{"formula": "elpasolite CoKCs₂F₆", "xc": "r2SCAN", "G [GPa]": 21, "Young modulus [GPa]": 55}